Relaxed structures from a DFT study of these cases:
- N on O's site with added H near the interface of amorphous SiO2 on amorphous InGaZnO4
- N on O's site near the interface of amorphous SiO2 on amorphous InGaZnO4

They can include metastable forms and reference structures, such as a clean host or a free molecule. Learned potentials proposed many of the starting structures, and made any amorphous part.

A periodic cell (Ga20HIn20NO149Si35Zn20, charge +5, net moment 1 μB), relaxed in r2SCAN:
246
Lattice="11 0 0 0 11 0 0 0 26.3236" pbc="T T T"
O 6.853 4.468 0.045
O 4.654 10.196 0.007
O 7.492 9.856 0.161
Si 9.158 10.068 0.188
O 6.641 1.813 0.445
O 1.475 7.389 0.42
O 4.595 3.671 0.525
Zn 0.386 5.675 0.512
Zn 8.803 2.095 0.569
O 2.187 2.391 0.633
Ga 6.16 0.075 0.709
O 1.955 10.249 0.66
In 5.293 5.715 0.814
O 9.45 5.971 0.942
O 9.486 0.41 0.983
O 9.834 8.863 1.1
O 6.299 7.563 1.285
Ga 0.668 8.646 1.569
In 8.354 7.438 1.744
Zn 3.037 3.744 1.882
In 1.907 0.873 1.999
O 1.09 4.601 2.088
O 9.075 3.227 2.153
Zn 5.163 8.806 2.483
O 5.984 10.632 2.495
O 3.28 8.191 2.58
O 4.411 5.241 2.674
Ga 10.735 3.512 2.823
O 0.222 7.397 3.015
O 0.808 9.974 2.981
O 0.454 1.846 3.145
Zn 7.857 2.423 3.308
O 6 2.637 3.339
O 3.282 10.96 3.29
O 3.149 2.558 3.462
O 8.156 8.472 3.54
Zn 0.976 5.757 3.703
Ga 2.479 9.394 3.67
Ga 5.628 4.368 3.796
Zn 3.936 6.792 3.756
Zn 7.44 10.235 3.786
O 7.093 5.489 3.914
In 4.884 1.015 3.988
In 10.521 0.292 4.091
O 8.521 0.865 4.262
O 10.556 4.407 4.509
O 5.279 8.076 4.46
In 10.006 8.043 4.562
O 2.519 6.073 4.878
Zn 6.965 7.291 4.916
Ga 2.411 2.246 5.083
In 8.623 4.853 5.261
O 6.209 10.818 5.266
O 4.81 4.409 5.475
O 2.512 9.049 5.488
O 10.104 9.863 5.485
O 1.094 0.919 5.627
O 7.443 3.188 5.745
O 8.685 6.892 5.755
O 3.771 1.218 5.884
O 0.208 7.165 6.105
Ga 1.978 7.412 6.127
Zn 5.195 9.251 6.064
O 1.937 3.608 6.241
In 7.605 1.106 6.258
H 0.533 1.191 6.407
Ga 3.259 4.956 6.365
Ga 5.855 3.666 6.825
Zn 0.091 3.912 6.777
In 2.298 10.598 6.947
O 6.401 8.071 7.127
N 9.875 2.234 7.262
O 9.493 4.941 7.348
O 2.941 6.512 7.389
Zn 10.26 9.748 7.382
O 6.024 1.924 7.522
Ga 9.99 6.775 7.471
O 4.306 10.105 7.621
Ga 4.491 0.978 7.731
O 10.611 1.246 7.71
O 8.325 10.73 7.69
O 6.647 5.066 7.778
O 4.051 3.997 7.92
Ga 7.607 9.039 8.089
O 1.035 9.506 8.129
O 8.876 2.463 8.228
O 2.692 1.267 8.348
O 9.262 8.261 8.266
Zn 5.817 6.773 8.481
Ga 2.512 3.095 8.577
Ga 8.071 4.204 8.628
O 0.805 3.703 8.708
O 0.329 6.457 8.837
Zn 9.192 0.737 9.264
In 2.311 6.916 9.405
O 4.32 7.653 9.478
O 4.914 0.664 9.721
Ga 10.85 4.91 9.714
Zn 4.979 4.296 9.788
O 6.912 9.195 9.8
O 6.771 3.339 9.851
In 4.784 9.57 9.889
O 9 5.02 10.013
Zn 1.003 9.635 10.064
Ga 6.365 1.579 10.218
O 3.344 3.06 10.306
O 6.274 6.145 10.464
O 10.336 10.63 10.524
O 3.517 5.589 10.582
O 7.907 0.744 10.74
O 2.853 10.107 10.828
In 3.027 1.131 10.931
O 1.429 8.011 11.074
In 8.454 9.568 11.193
Ga 7.933 5.945 11.274
O 9.856 2.642 11.426
O 0.653 5.069 11.357
Ga 4.766 6.752 11.396
Zn 2.476 4.259 11.558
O 8.949 7.421 11.717
Ga 10.64 1.019 11.861
O 1.307 1.75 11.972
O 5.922 2.126 12.005
In 7.953 2.792 12.101
O 4.821 8.531 12.062
In 0.242 6.935 12.42
O 7.512 4.749 12.635
Zn 10.827 3.89 12.685
In 2.748 8.996 12.82
O 3.654 1.164 12.966
O 4.546 5.755 13.086
O 7.648 9.495 13.089
O 9.904 10.991 13.209
Si 5.192 1.499 13.364
O 2.213 6.931 13.437
O 2.408 4.22 13.486
O 10.22 5.551 13.634
Ga 5.78 9.152 13.644
O 5.923 0.102 13.703
Zn 8.594 7.877 13.716
O 10.504 8.442 13.681
O 1.39 10.32 13.71
Si 3.098 5.655 13.945
In 1.987 2.003 14.046
O 8.296 2.071 14.091
O 10.904 2.646 14.145
In 5.97 4.494 14.081
Si 10.864 9.966 14.094
Zn 7.866 0.167 14.158
O 5.26 2.657 14.447
O 6.612 7.628 14.417
O 4.074 9.192 14.549
Si 9.542 2.596 15.043
Si 9.82 5.513 15.216
O 9.136 4.085 15.513
O 3.522 5.641 15.491
O 8.721 6.73 15.455
O 10.345 10.149 15.621
O 6.507 5.307 15.789
Si 7.063 6.785 15.753
O 2.177 2.047 16.002
O 0.126 5.719 16.105
Si 4.043 9.678 16.138
O 9.77 1.621 16.29
O 5.406 10.542 16.262
O 7.908 10.846 16.362
O 2.745 10.54 16.517
Si 9.526 0.07 16.673
O 4.421 3.703 17.002
Si 3.64 5.101 17.042
O 6.677 7.554 17.096
O 4.192 8.438 17.137
Si 6.508 0.179 17.24
Si 2.474 1.017 17.193
O 6.295 1.774 17.353
O 2.133 4.962 17.617
Si 0.621 5.54 17.641
Si 5.265 7.515 17.929
Si 4.973 2.531 17.959
O 4.539 6.08 17.967
O 3.796 1.419 18.056
O 1.227 0.959 18.21
O 9.905 10.771 18.187
O 0.607 7.028 18.273
O 10.596 4.567 18.439
O 6.503 10.5 18.695
Si 10.887 0.747 19.075
O 10.017 2.101 19.273
O 5.397 3.139 19.398
O 5.723 8.072 19.376
O 2.627 8.11 19.637
Si 10.325 3.616 19.73
Si 1.167 7.406 19.734
Si 5.883 9.61 19.906
O 3.139 4.063 20.32
O 4.366 9.989 20.344
O 0.242 0.068 20.481
O 0.174 8.428 20.497
O 0.665 3.501 20.611
Si 4.707 3.903 20.634
O 1.317 6.034 20.567
O 9.138 4.222 20.693
O 5.272 5.41 20.871
Si 3.341 8.862 20.893
Si 1.782 4.564 21.014
O 6.782 9.775 21.224
Si 0.603 9.753 21.338
O 2.179 9.631 21.713
O 4.056 7.703 21.803
O 4.908 3.066 22.007
Si 5.009 6.431 22.092
Si 8.806 4.024 22.26
O 7.492 3.13 22.484
O 6.474 6.974 22.504
O 1.943 4.61 22.616
O 10.819 9.825 22.734
Si 6.744 10.412 22.725
O 6.062 0.875 22.752
Si 6.083 2.463 22.927
O 10.117 3.402 22.977
O 8.883 8.088 23.108
O 8.307 10.666 23.103
O 8.54 5.431 23.154
O 4.361 5.558 23.341
Si 7.82 6.914 23.344
Si 9.434 9.586 23.47
Si 2.922 4.95 23.822
O 6.021 9.45 23.787
O 5.792 2.842 24.495
Si 10.524 3.316 24.534
O 2.972 3.568 24.702
O 2.264 6.17 24.697
O 0.694 2.236 24.787
O 2.788 8.944 24.949
O 2.925 0.785 25.039
O 7.451 6.902 24.961
O 9.747 9.78 25.053
O 10.825 4.795 25.184
Si 2.23 2.256 25.32
O 9.086 3.002 25.283
In 8.654 5.139 25.548
In 5.978 8.435 25.504
Si 2.677 7.443 25.589
Si 3.066 10.331 25.773
O 4.242 7.159 26.046
Si 5.917 3.131 26.064

A periodic cell (Ga20HIn20NO149Si35Zn20, charge +5, net moment 1 μB), relaxed in r2SCAN:
246
Lattice="11 0 0 0 11 0 0 0 26.3236" pbc="T T T"
O 6.846 4.508 0.04
O 4.649 10.245 0.029
O 7.479 9.866 0.139
Si 9.148 10.06 0.165
Zn 8.888 2.096 0.365
O 1.471 7.451 0.43
O 6.649 1.856 0.505
Zn 0.385 5.749 0.48
O 2.161 2.409 0.63
O 4.604 3.693 0.553
Ga 6.172 0.099 0.71
O 1.943 10.294 0.682
In 5.294 5.754 0.813
O 9.457 0.437 0.899
O 9.449 6.022 0.927
O 9.832 8.911 1.134
O 6.304 7.597 1.298
Ga 0.682 8.716 1.606
In 8.364 7.473 1.774
O 9.092 3.26 1.948
Zn 3.006 3.769 1.862
In 1.922 0.909 2.047
O 1.106 4.654 2.031
Zn 5.162 8.874 2.507
O 6.065 10.692 2.515
O 3.27 8.253 2.594
Ga 10.727 3.544 2.702
O 4.414 5.279 2.678
Zn 7.958 2.22 2.968
O 0.208 7.441 3.019
O 0.819 10.028 3.039
O 0.395 1.879 3.069
O 3.384 10.96 3.236
O 3.189 2.575 3.433
O 6.193 2.69 3.584
O 8.156 8.471 3.584
Zn 0.957 5.784 3.676
Zn 3.913 6.846 3.742
Ga 2.49 9.464 3.714
Ga 5.607 4.445 3.808
Zn 7.499 10.249 3.835
In 4.933 1.04 4.005
O 7.1 5.511 3.968
In 10.632 0.408 4.3
O 8.554 0.912 4.285
O 10.526 4.443 4.363
O 5.281 8.098 4.457
In 10.025 8.107 4.582
H 6.968 2.953 4.908
O 2.508 6.109 4.858
Zn 6.963 7.318 4.985
Ga 2.446 2.244 5.082
In 8.686 4.889 5.22
O 6.24 10.8 5.304
O 1.261 0.905 5.523
O 4.827 4.441 5.511
O 2.525 9.097 5.522
O 10.054 9.898 5.564
O 7.445 3.166 5.769
O 8.715 6.902 5.784
O 3.956 1.448 5.877
O 0.218 7.207 6.111
Ga 1.988 7.456 6.126
Zn 5.117 9.245 6.068
O 1.945 3.64 6.224
In 7.645 1.017 6.348
Ga 3.229 4.989 6.331
Zn 0.133 3.75 6.862
Ga 5.716 3.651 6.958
In 2.102 10.69 6.98
O 6.361 8.027 7.107
N 10.016 2.045 7.275
O 9.53 4.842 7.279
O 2.949 6.53 7.375
Ga 9.998 6.713 7.443
Zn 10.242 9.67 7.455
O 6.048 1.904 7.583
O 4.205 10.107 7.582
Ga 4.481 0.948 7.676
O 6.688 5.015 7.771
O 8.318 10.637 7.763
O 10.646 1.117 7.885
O 4.056 4.043 7.964
O 8.814 2.347 8.105
Ga 7.59 8.944 8.1
O 1.03 9.427 8.183
O 2.712 1.287 8.339
O 9.237 8.157 8.303
Zn 5.797 6.712 8.467
Ga 2.549 3.097 8.617
Ga 8.101 4.108 8.599
O 0.825 3.64 8.774
O 0.337 6.392 8.804
Zn 9.168 0.721 9.32
In 2.297 6.915 9.388
O 4.319 7.617 9.475
O 4.887 0.623 9.712
Ga 10.858 4.882 9.726
O 6.867 9.11 9.798
In 4.741 9.546 9.849
O 6.802 3.292 9.868
Zn 5.008 4.287 9.9
O 9.003 4.973 9.973
Zn 0.974 9.606 10.114
Ga 6.339 1.537 10.196
O 3.379 3.045 10.345
O 6.227 6.055 10.464
O 3.471 5.588 10.604
O 10.306 10.574 10.586
O 7.861 0.685 10.755
O 2.833 10.082 10.84
In 3.029 1.107 10.95
O 1.418 7.968 11.08
Ga 7.916 5.882 11.244
In 8.415 9.5 11.175
O 9.83 2.578 11.415
O 0.63 5.036 11.378
Ga 4.74 6.74 11.4
Zn 2.456 4.243 11.575
O 8.905 7.366 11.704
Ga 10.636 0.975 11.902
O 1.3 1.724 11.978
O 5.883 2.096 11.99
In 7.923 2.732 12.089
O 4.809 8.508 12.067
In 0.252 6.903 12.447
O 7.512 4.699 12.619
Zn 10.764 3.86 12.669
In 2.749 8.976 12.834
O 3.638 1.127 12.991
O 4.55 5.732 13.092
O 7.642 9.463 13.084
O 9.897 10.991 13.281
Si 5.18 1.473 13.366
O 2.416 4.202 13.503
O 2.217 6.91 13.453
O 10.197 5.525 13.636
Ga 5.78 9.131 13.644
O 5.929 0.083 13.7
Zn 8.569 7.827 13.701
O 10.47 8.414 13.668
O 1.372 10.267 13.717
Si 3.108 5.637 13.957
In 1.984 2.021 14.054
O 8.279 2.063 14.094
O 10.893 2.635 14.133
In 5.981 4.47 14.082
Si 10.849 9.924 14.121
Zn 7.873 0.143 14.154
O 5.253 2.639 14.441
O 6.605 7.606 14.428
O 4.079 9.18 14.556
Si 9.537 2.573 15.04
Si 9.816 5.491 15.224
O 9.146 4.059 15.536
O 3.531 5.633 15.502
O 8.715 6.704 15.465
O 10.343 10.08 15.656
O 6.503 5.284 15.794
Si 7.059 6.763 15.764
O 2.169 2.042 16.01
O 0.134 5.72 16.09
Si 4.045 9.675 16.142
O 9.788 1.579 16.266
O 5.401 10.55 16.265
O 7.904 10.836 16.362
O 2.743 10.532 16.516
Si 9.525 0.037 16.677
O 4.419 3.697 17.02
Si 3.642 5.098 17.054
O 6.68 7.532 17.109
O 4.202 8.438 17.144
Si 6.508 0.178 17.242
Si 2.47 1.008 17.196
O 6.293 1.772 17.37
O 2.132 4.965 17.623
Si 0.622 5.55 17.63
Si 5.268 7.511 17.941
Si 4.967 2.522 17.975
O 4.536 6.079 17.981
O 3.79 1.409 18.061
O 1.222 0.944 18.211
O 9.89 10.77 18.2
O 0.608 7.039 18.26
O 10.584 4.585 18.417
O 6.51 10.493 18.694
Si 10.876 0.755 19.072
O 10.016 2.118 19.25
O 5.378 3.128 19.42
O 5.724 8.073 19.387
O 2.619 8.145 19.616
Si 10.309 3.636 19.706
Si 1.167 7.428 19.72
Si 5.887 9.614 19.911
O 4.371 10.003 20.344
O 3.123 4.054 20.352
O 0.221 0.093 20.488
O 0.169 8.447 20.481
O 0.643 3.539 20.598
O 9.101 4.236 20.647
O 1.333 6.062 20.561
Si 4.694 3.905 20.652
O 5.25 5.418 20.868
Si 3.33 8.886 20.88
Si 1.766 4.587 21.023
O 6.785 9.79 21.229
Si 0.592 9.771 21.329
O 2.169 9.659 21.699
O 4.025 7.715 21.789
O 4.911 3.089 22.037
Si 4.983 6.45 22.08
Si 8.792 4.053 22.222
O 7.502 3.13 22.478
O 6.444 7.005 22.482
O 1.914 4.644 22.629
O 10.809 9.831 22.727
Si 6.737 10.425 22.731
O 6.061 0.89 22.754
Si 6.093 2.476 22.939
O 10.147 3.479 22.901
O 8.508 5.454 23.11
O 8.863 8.096 23.055
O 8.298 10.674 23.127
O 4.34 5.586 23.338
Si 7.795 6.932 23.31
Si 9.423 9.577 23.455
Si 2.904 4.987 23.83
O 5.998 9.467 23.785
O 5.815 2.836 24.518
Si 10.534 3.402 24.461
O 2.967 3.608 24.716
O 2.258 6.211 24.712
O 0.68 2.305 24.762
O 7.438 6.926 24.93
O 2.903 0.818 25.039
O 2.793 8.989 24.965
O 9.738 9.71 25.044
O 9.061 3.083 25.147
O 10.81 4.864 25.152
Si 2.212 2.291 25.321
In 8.644 5.192 25.539
In 5.973 8.46 25.506
Si 2.671 7.489 25.602
Si 3.056 10.376 25.795
Si 5.923 3.159 26.082
O 4.238 7.194 26.054

A periodic cell (Ga20HIn20NO149Si35Zn20, charge +5, net moment 1 μB), relaxed in r2SCAN:
246
Lattice="11 0 0 0 11 0 0 0 26.3236" pbc="T T T"
O 4.687 10.25 0.038
Si 9.291 10.122 0.099
O 7.638 10.066 0.207
O 6.658 1.858 0.45
Zn 0.424 5.715 0.372
O 1.563 7.407 0.456
O 9.874 0.559 0.625
Zn 8.704 2.154 0.586
O 2.031 2.332 0.557
O 4.574 3.679 0.564
O 1.923 10.23 0.605
Ga 6.179 0.126 0.76
In 5.361 5.756 0.851
O 9.487 6.039 0.852
O 9.941 9.01 1.121
O 6.402 7.673 1.23
In 0.884 0.819 1.426
Ga 0.796 8.675 1.631
In 8.478 7.543 1.703
Zn 2.942 3.565 1.808
O 1.046 4.644 1.941
O 9.025 3.172 2.182
Zn 5.28 8.823 2.514
O 6.076 10.657 2.549
O 3.293 8.58 2.628
O 4.453 5.525 2.652
Ga 10.692 3.615 2.759
O 0.77 10.161 2.946
O 0.218 7.49 3
O 0.478 1.963 3.115
O 5.97 2.681 3.307
O 3.175 0.532 3.49
Zn 7.837 2.553 3.522
Zn 1.064 5.844 3.507
O 8.189 8.46 3.537
O 3.253 3.338 3.666
Zn 3.846 7.021 3.701
Ga 2.503 9.85 3.672
Ga 5.324 4.346 3.794
Zn 7.599 10.247 3.883
O 7.007 5.375 3.95
In 5.121 0.971 4.06
O 8.604 0.915 4.341
In 10.672 0.487 4.41
O 10.558 4.562 4.361
O 5.314 8.138 4.449
In 10.011 8.069 4.6
Ga 2.567 2.01 4.692
O 2.486 6.215 4.806
Zn 6.924 7.172 4.861
H 1.254 4.218 5.232
In 8.626 4.832 5.226
O 2.422 9.237 5.443
O 6.33 10.766 5.352
O 1.277 1.054 5.609
O 4.865 4.655 5.578
O 10.131 9.879 5.557
O 7.446 3.12 5.726
O 4.065 1.63 5.839
O 8.679 6.857 5.754
O 1.718 3.873 6.022
O 0.201 7.246 6.145
Ga 1.968 7.558 6.053
Zn 5.168 9.231 6.09
Ga 3.227 5.044 6.344
In 7.672 1.085 6.396
Ga 5.818 3.617 6.779
In 2.067 10.723 7.017
Zn 0.087 3.691 7.069
O 6.356 8.012 7.129
N 10.025 1.997 7.347
O 9.484 4.816 7.316
O 2.931 6.635 7.316
Ga 9.99 6.671 7.445
Zn 10.253 9.613 7.452
O 4.196 10.156 7.523
Ga 4.473 1.005 7.619
O 6.054 1.936 7.641
O 8.334 10.616 7.755
O 10.658 1.05 7.929
O 3.915 4.042 7.903
O 6.6 4.931 7.88
Ga 7.595 8.93 8.097
O 8.848 2.304 8.192
O 1.043 9.409 8.206
O 2.724 1.307 8.335
O 9.234 8.121 8.299
Zn 5.792 6.704 8.458
Ga 8.086 4.072 8.634
Ga 2.58 3.086 8.756
O 0.344 6.324 8.788
O 0.837 3.579 8.88
Zn 9.158 0.643 9.347
In 2.295 6.924 9.344
O 4.32 7.619 9.469
O 4.879 0.606 9.723
Zn 5.075 4.298 9.795
Ga 10.857 4.869 9.784
O 6.872 9.097 9.797
In 4.747 9.543 9.828
O 6.85 3.251 9.946
O 9.003 4.95 10.005
Zn 0.981 9.593 10.14
Ga 6.336 1.5 10.222
O 3.467 3.024 10.414
O 6.231 6.048 10.469
O 3.477 5.58 10.554
O 10.313 10.542 10.619
O 7.859 0.643 10.782
O 2.84 10.06 10.854
In 3.072 1.079 11.005
O 1.422 7.935 11.071
In 8.409 9.467 11.188
Ga 7.912 5.871 11.261
O 9.845 2.559 11.44
O 0.66 5.02 11.413
Ga 4.732 6.725 11.384
Zn 2.514 4.263 11.594
O 8.912 7.348 11.714
Ga 10.646 0.955 11.921
O 1.319 1.697 11.991
O 5.894 2.044 12.025
In 7.924 2.729 12.078
O 4.815 8.485 12.078
In 0.262 6.89 12.461
O 7.512 4.691 12.638
Zn 10.78 3.841 12.687
In 2.765 8.955 12.842
O 3.651 1.083 13.042
O 4.541 5.709 13.083
O 7.648 9.437 13.098
O 9.913 10.975 13.31
Si 5.196 1.44 13.406
O 2.422 4.188 13.52
O 2.22 6.898 13.471
O 10.194 5.508 13.641
Zn 8.576 7.803 13.715
O 10.473 8.391 13.685
Ga 5.788 9.103 13.657
O 1.383 10.233 13.729
O 5.942 0.051 13.751
Si 3.113 5.624 13.97
Zn 7.893 0.127 14.144
In 1.993 2.01 14.064
O 8.288 2.048 14.09
In 5.976 4.449 14.081
Si 10.861 9.899 14.139
O 10.906 2.617 14.152
O 6.611 7.574 14.436
O 5.259 2.618 14.468
O 4.088 9.15 14.574
Si 9.54 2.55 15.043
Si 9.816 5.465 15.228
O 9.148 4.035 15.546
O 3.546 5.618 15.513
O 8.719 6.678 15.482
O 10.36 10.052 15.678
O 6.503 5.255 15.799
Si 7.062 6.731 15.771
O 2.194 2.025 16.016
O 0.142 5.688 16.088
Si 4.05 9.646 16.156
O 9.788 1.554 16.269
O 5.401 10.523 16.296
O 7.913 10.806 16.373
O 2.746 10.504 16.529
Si 9.531 0.013 16.684
O 4.425 3.671 17.029
Si 3.651 5.073 17.061
O 6.683 7.502 17.117
Si 2.481 0.985 17.197
O 4.204 8.409 17.16
Si 6.521 0.152 17.253
O 6.304 1.746 17.385
O 2.137 4.939 17.625
Si 0.631 5.531 17.626
Si 4.973 2.493 17.979
O 4.542 6.05 17.998
Si 5.274 7.483 17.95
O 3.798 1.38 18.071
O 1.225 0.939 18.204
O 0.63 7.029 18.235
O 9.895 10.76 18.212
O 10.588 4.587 18.435
O 6.538 10.468 18.709
Si 10.883 0.754 19.067
O 10.021 2.115 19.248
O 5.37 3.099 19.429
O 5.737 8.045 19.396
O 2.643 8.119 19.608
Si 10.302 3.63 19.715
Si 1.179 7.424 19.695
Si 5.906 9.587 19.914
O 3.104 4.06 20.331
O 4.391 9.98 20.344
O 0.186 8.463 20.433
O 0.246 0.108 20.487
O 0.621 3.542 20.631
Si 4.669 3.878 20.647
O 1.314 6.065 20.555
O 9.082 4.213 20.654
O 5.255 5.378 20.878
Si 3.349 8.86 20.871
Si 1.755 4.593 21.017
O 6.795 9.761 21.242
Si 0.619 9.771 21.298
O 2.189 9.643 21.683
O 4.033 7.689 21.789
O 4.839 3.044 22.03
Si 4.99 6.422 22.079
Si 8.751 4.021 22.221
O 7.421 3.161 22.474
O 6.448 6.982 22.481
O 1.915 4.656 22.622
O 6.067 0.876 22.75
O 10.835 9.812 22.696
Si 6.766 10.423 22.729
Si 6.035 2.462 22.936
O 10.047 3.366 22.929
O 8.871 8.079 22.973
O 8.518 5.433 23.113
O 8.333 10.671 23.102
O 4.352 5.56 23.34
Si 7.812 6.923 23.287
Si 9.441 9.548 23.396
Si 2.913 4.969 23.822
O 6.057 9.472 23.813
O 5.742 2.819 24.509
Si 10.496 3.313 24.474
O 0.677 2.221 24.676
O 2.961 3.574 24.689
O 2.288 6.182 24.734
O 7.491 6.945 24.913
O 2.926 0.785 25.009
O 2.877 8.954 24.958
O 9.761 9.622 24.988
O 10.821 4.802 25.082
Si 2.203 2.252 25.245
O 9.086 3.023 25.282
In 8.652 5.166 25.498
In 6.025 8.464 25.518
Si 2.746 7.459 25.608
Si 3.106 10.353 25.78
O 4.309 7.172 26.05
Si 5.88 3.156 26.069
O 6.828 4.498 26.309

A periodic cell (Ga20HIn20NO149Si35Zn20, charge +5, net moment 1 μB), relaxed in r2SCAN:
246
Lattice="11 0 0 0 11 0 0 0 26.3236" pbc="T T T"
Si 9.33 10.136 0.117
O 4.717 10.245 0.052
O 7.681 10.066 0.279
O 6.679 1.848 0.434
Zn 0.436 5.708 0.425
O 1.604 7.391 0.482
O 9.909 0.577 0.635
Zn 8.708 2.16 0.589
O 2.069 2.332 0.569
O 4.6 3.685 0.565
O 1.969 10.244 0.621
Ga 6.203 0.126 0.793
In 5.402 5.754 0.877
O 9.501 6.066 0.858
O 10.015 9.03 1.122
O 6.407 7.687 1.239
In 0.903 0.832 1.408
In 8.499 7.601 1.663
Ga 0.861 8.66 1.667
Zn 2.958 3.613 1.797
O 1.056 4.609 1.987
O 9.067 3.119 2.202
Zn 5.276 8.829 2.522
O 4.414 5.542 2.635
O 6.033 10.676 2.584
O 3.281 8.626 2.68
Ga 10.715 3.56 2.812
O 0.84 10.174 2.939
O 0.23 7.485 3.023
O 0.531 1.915 3.17
O 6 2.665 3.234
Zn 7.844 2.554 3.54
O 8.195 8.521 3.489
O 3.424 3.265 3.609
Zn 0.996 5.805 3.571
Zn 3.816 7.016 3.721
Ga 5.272 4.305 3.767
O 6.996 5.295 3.84
Ga 2.511 9.845 3.786
Zn 7.581 10.276 3.923
O 3.154 0.533 3.995
In 5.158 1.032 4.119
In 10.645 0.383 4.301
O 8.637 0.924 4.383
O 10.546 4.497 4.409
O 5.321 8.126 4.439
In 9.958 8.002 4.61
Zn 6.901 7.096 4.69
O 2.453 6.187 4.808
Ga 2.694 2.234 4.921
In 8.565 4.799 5.232
H 1.089 4.065 5.435
O 6.374 10.835 5.403
O 2.307 9.164 5.501
O 10.265 9.81 5.533
O 4.864 4.743 5.552
O 7.326 3.085 5.71
O 8.569 6.831 5.657
O 1.262 1.022 5.793
O 4.319 1.972 5.971
O 1.834 3.699 5.972
O 0.133 7.134 6.147
Ga 1.894 7.478 6.083
Zn 5.326 9.208 6.087
Ga 3.212 5.04 6.33
In 7.754 1.142 6.51
N 0.211 1.432 6.674
Ga 5.657 3.51 6.743
O 6.405 8.054 7.242
In 2.19 10.449 7.208
O 9.4 4.792 7.266
O 2.916 6.602 7.32
Zn 10.546 3.21 7.363
Zn 10.351 9.483 7.44
O 4.266 10.177 7.386
Ga 10.042 6.549 7.532
O 0.146 0.59 7.652
Ga 4.53 0.972 7.682
O 8.478 10.583 7.745
O 6.121 1.871 7.861
O 3.837 4.002 7.874
O 6.446 4.83 7.918
O 8.859 2.381 8.093
Ga 7.678 8.936 8.185
O 2.754 1.25 8.273
O 9.294 8.054 8.281
O 1.192 9.03 8.308
Zn 5.789 6.7 8.465
Ga 2.487 3.03 8.689
Ga 7.97 3.986 8.655
O 0.38 6.171 8.816
O 0.705 3.376 8.912
Zn 9.258 0.821 9.182
In 2.262 7.018 9.322
O 4.313 7.67 9.476
Zn 5.008 4.31 9.699
O 4.877 0.523 9.754
Ga 10.826 4.747 9.829
O 8.967 4.959 9.945
O 6.996 9.152 9.895
O 6.78 3.31 10.046
Ga 6.357 1.512 10.057
In 4.88 9.49 10.096
Zn 1.006 9.615 10.195
O 3.407 3.011 10.341
O 10.398 10.699 10.429
O 3.472 5.582 10.514
O 6.256 6.126 10.465
O 7.928 0.746 10.66
O 2.851 10.067 10.922
In 3.116 1.088 11.033
O 1.408 7.954 11.115
Ga 7.935 5.903 11.236
In 8.519 9.662 11.258
O 9.848 2.654 11.435
O 0.653 5.002 11.428
Ga 4.725 6.688 11.379
Zn 2.507 4.256 11.562
O 8.961 7.37 11.723
Ga 10.676 1.046 11.811
O 1.345 1.75 11.98
O 5.899 1.915 11.982
In 7.884 2.718 12.022
O 4.814 8.467 12.108
In 0.213 6.889 12.434
O 7.537 4.702 12.616
Zn 10.784 3.859 12.745
In 2.721 8.936 12.878
O 9.898 10.893 13.044
O 3.646 1.101 13.071
O 4.53 5.71 13.078
O 7.63 9.468 13.116
Si 5.205 1.433 13.394
O 2.419 4.176 13.502
O 2.196 6.883 13.473
O 10.196 5.523 13.658
Zn 8.565 7.817 13.693
O 10.481 8.393 13.71
Ga 5.767 9.102 13.691
O 1.365 10.284 13.724
O 5.888 0.032 13.822
Si 3.097 5.614 13.962
Si 10.828 9.936 14.044
In 1.981 2.002 14.067
O 8.303 1.997 14.05
In 6.007 4.478 14.052
Zn 7.824 0.125 14.199
O 10.887 2.579 14.171
O 5.323 2.635 14.426
O 6.606 7.581 14.431
O 4.054 9.128 14.598
Si 9.502 2.556 15.035
Si 9.79 5.476 15.232
O 9.088 4.048 15.49
O 3.526 5.613 15.508
O 8.705 6.695 15.49
O 10.266 10.201 15.544
O 6.478 5.272 15.795
Si 7.048 6.744 15.774
O 2.195 2.027 16.019
O 0.108 5.655 16.111
Si 4.01 9.63 16.18
O 9.701 1.629 16.325
O 5.366 10.494 16.339
O 7.873 10.813 16.384
O 2.714 10.501 16.549
Si 9.488 0.067 16.665
O 4.413 3.662 17.015
Si 3.64 5.064 17.052
O 6.652 7.522 17.111
Si 2.468 0.992 17.205
O 4.154 8.389 17.181
Si 6.487 0.145 17.275
O 6.282 1.739 17.387
O 2.13 4.926 17.627
Si 0.619 5.502 17.639
Si 4.957 2.496 17.979
O 4.536 6.033 17.995
Si 5.248 7.475 17.953
O 3.784 1.381 18.083
O 1.213 0.966 18.212
O 9.909 10.746 18.165
O 0.609 6.997 18.257
O 10.59 4.545 18.449
O 6.53 10.472 18.734
Si 10.871 0.736 19.058
O 9.995 2.083 19.278
O 5.367 3.111 19.421
O 5.721 8.037 19.398
O 2.626 8.081 19.628
Si 10.304 3.596 19.734
Si 1.16 7.389 19.715
Si 5.888 9.577 19.923
O 3.11 4.061 20.347
O 4.367 9.968 20.339
O 0.231 0.065 20.466
O 0.17 8.427 20.459
O 0.633 3.497 20.638
Si 4.679 3.886 20.647
O 1.288 6.03 20.576
O 9.1 4.205 20.677
O 5.265 5.386 20.876
Si 3.337 8.843 20.876
Si 1.75 4.564 21.033
Si 0.608 9.746 21.302
O 6.768 9.744 21.257
O 2.178 9.625 21.687
O 4.04 7.689 21.802
O 4.866 3.052 22.027
Si 4.997 6.42 22.084
Si 8.773 4.018 22.243
O 7.449 3.149 22.495
O 6.452 6.976 22.504
O 1.913 4.631 22.639
O 10.835 9.813 22.703
Si 6.763 10.424 22.734
O 6.067 0.877 22.754
Si 6.051 2.464 22.94
O 10.078 3.38 22.951
O 8.873 8.081 22.988
O 8.531 5.433 23.134
O 8.335 10.675 23.086
O 4.355 5.552 23.336
Si 7.818 6.921 23.305
Si 9.438 9.554 23.4
Si 2.918 4.966 23.826
O 6.071 9.483 23.838
O 5.753 2.828 24.51
Si 10.524 3.313 24.496
O 0.7 2.215 24.699
O 2.979 3.576 24.701
O 2.298 6.187 24.73
O 7.504 6.948 24.933
O 2.958 0.786 25.015
O 2.902 8.95 24.976
O 9.753 9.644 24.991
O 10.852 4.795 25.122
Si 2.232 2.25 25.253
O 9.107 3.023 25.29
In 8.678 5.168 25.511
In 6.021 8.455 25.526
Si 2.769 7.448 25.617
Si 3.139 10.354 25.787
Si 5.9 3.157 26.07
O 4.331 7.152 26.052
O 6.858 4.492 26.319
